Simulation summary

We ran PBEsol on Ni2PdSn (space group Cmcm) and found that its volume is 13.6 A^3/atom.

When FeCo2Sb (iron cobalt antimonide) (space group I4/mmm, No. 139) (-1% biaxial strain in the (001) plane) is calculated with PBEsol+DMFT, the long-time d-shell moment in the paramagnet (maximum over sites) is 2.349 Bohr magnetons and the maximum instantaneous local moment of a d shell is 2.589 Bohr magnetons.

When KHfF5 (potassium hafnium fluoride) (space group Immm, No. 71) is calculated with SevenNet-0 (machine-learned potential), the volume is 20.5 A^3/atom.

We ran HSE06 on Li2CoSnS4 (lithium cobalt tin sulfide) (space group I-42m, No. 121) and found that its m_e* is 0.88 m_e.

We ran HSE06 on Ag3BiS4 (silver bismuth sulfide) (space group I-42m, No. 121) and found that its formation enthalpy is -0.08 eV atom⁻¹.

When Pb2Sn2ZnTe5 (space group P3m1) is calculated with r2SCAN+SOC (remark: doubtful), the m_e* is 0.30 m_e.

When CrB-type ZrAl (space group Cmcm, No. 63) is calculated with r2SCAN, the density of electronic states g(E) within roughly 0.2 eV on either side of the Fermi level is 0.607 states/eV per atom, the ⟨v_F⟩ is 4.649 10⁵ m/s, the G_Hill is 74.22 GPa, the Hill-averaged Young's modulus is 183.0 GPa, the Poisson's ratio (Hill) is 0.233 and the polycrystalline P-wave velocity is 6.528 km/s.

When BaRh2As (barium rhodium arsenide) (space group R-3m, No. 166) is calculated with HSE06, the density of electronic states g(E) within roughly 0.2 eV on either side of the Fermi level is 0.281 states/eV per atom, the ⟨v_F⟩ is 5.541 10⁵ m/s, the G_Hill is 24.51 GPa, the Hill-averaged Young's modulus is 66.70 GPa, the elastic stiffness coefficient c11 is 162.1 GPa and the elastic stiffness coefficient c12 is 78.18 GPa.

We ran PBEsol on RbNa2H3 (rubidium sodium hydride) (space group Immm, No. 71) and found that its formation enthalpy is -0.19 eV atom⁻¹.

We ran WC on ordered Cd0.75Zn0.25O (space group P-43m, No. 215) (-1% biaxial strain in the (110) plane) (remark: without LO-TO splitting) and found that its highest-frequency Γ mode without LO–TO splitting is 518 1/cm.

We ran PBEsol on NaMg2Cd2P3 (sodium magnesium cadmium phosphide) (space group R-3m, No. 166) and found that its bulk modulus B_0 is 45 GPa.

When intermetallic WPd2 (space group Immm, No. 71) (+1% biaxial strain in the (001) plane) is calculated with EAM (force field) (remark: without LO-TO splitting), the highest-frequency Γ mode without LO–TO splitting is 170 1/cm.

We ran r2SCAN on In4AlSb5 (space group Imm2) and found that its m_e* is 0.03 m_e.

We ran r2SCAN+rVV10 on Ge3O4 (space group P21/c) and found that its volume is 12.7 A^3/atom.

When intermetallic La3Ag (space group P4/mmm, No. 123) (on the lattice of La3Cu) is calculated with PBEsol, the density of electronic states g(E) within roughly 0.2 eV on either side of the Fermi level is 1.120 states/eV per atom, the ⟨v_F⟩ is 3.596 10⁵ m/s, the isotropically averaged Drude plasma energy is 4.978 eV, the Drude plasma frequency for light polarized in the basal plane is 5.217 eV, the ħω_p,c is 4.461 eV and the bulk resistivity × MFP, directional mean is 9.808 10⁻¹⁶ Ω m².

We ran SCAN+rVV10 on Ag3CuS2 (silver copper sulfide) (space group R-3m, No. 166) and found that its m_e* is 0.40 m_e.

When LaPdGa2Si (lanthanum palladium gallium silicide) (space group Imm2, No. 44) is calculated with PBEsol, the formation enthalpy is -0.78 eV atom⁻¹.

When intermetallic CoCu2Sn2 (space group P-6m2, No. 187) is calculated with r2SCAN, the lowest optical-branch frequency at the BZ center (negative for an imaginary mode) is 105.7 1/cm.

When Ga4AlBN6 (space group R3) (at 8 GPa) is calculated with DD-PBE0+SOC, the calculated smallest direct gap is 4.632 eV.

When ordered SrZn0.5Cd1.5GeSi (space group C2, No. 5) is calculated with r2SCAN (remark: doubtful: the cell and its end members may not have kept one structure), the ΔH_mix relative to SrZn2GeSi (I4mm) and SrCd2GeSi (I4mm) is 12.18 meV atom⁻¹.

When Ti5Mn3Ge4 (titanium manganese germanide) (space group C2/m, No. 12) is calculated with r2SCAN (remark: doubtful), the formation enthalpy is -0.55 eV atom⁻¹.

We ran LDA on stannite Cu2CdSiTe4 and found that its calculated energy gap is 0.26 eV.

When intermetallic Zr4RhGa (space group I422, No. 97) is calculated with PET-OMat-S (machine-learned potential), the formation enthalpy is -0.49 eV atom⁻¹.

When intermetallic RuPtCuAl (space group F-43m, No. 216) is calculated with N12, the bulk modulus B_0 is 208 GPa.

We ran PBEsol on ZrMo3CN3 (space group P3m1, No. 156) and found that its density of electronic states g(E) within roughly 0.2 eV on either side of the Fermi level is 0.376 states/eV per atom, its G_Hill is 222.6 GPa, its Hill-averaged Young's modulus is 546.6 GPa, its elastic stiffness coefficient c11 is 584.2 GPa, its elastic stiffness coefficient c12 is 174.2 GPa and its elastic stiffness coefficient c13 is 192.2 GPa.

When NbVBr6 (niobium vanadium bromide) (space group I4/mmm, No. 139) is calculated with HSE06 (remark: doubtful), the calculated energy gap is 1.17 eV.

We ran r2SCAN on Ti4N3 (space group Cmmm) (-0.75% uniaxial strain along [010]) and found that its density of electronic states g(E) within roughly 0.2 eV on either side of the Fermi level is 0.500 states/eV per atom, its total energy per atom referenced to zero strain is 0.562 meV atom⁻¹ and its uniaxial stress (+ tensile, − compressive) is -2.246 GPa.

When BaMgCO3F2 (space group P63/m) is calculated with PBEsol, the m_e* is 1.32 m_e.

We ran r2SCAN on wurtzite magnesium selenide (-3% biaxial strain in the (10-10) plane) and found that its lowest optical-branch frequency at the BZ center (negative for an imaginary mode) is 56.91 1/cm.

We ran r2SCAN+D3(BJ) on Ag2GaBSeS3 (space group P1, No. 1) and found that its volume is 19.1 A^3/atom.

We ran LDA on intermetallic Pt3Al (space group P-6m2, No. 187) and found that its calculated energy gap is 0.00 eV.

Measurements on LiInS2 (orthorhombic, Pna21) find a density of 3.54 g/cm³. When lithium indium sulfide (LiInS2) (space group P3m1, No. 156) is calculated with HSE06, the lattice parameter a is 3.794 Å, the c lattice constant is 6.532 Å, the crystallographic density D_x is 3.792 g/cm³ and the average nearest-neighbor distance is 2.467 Å.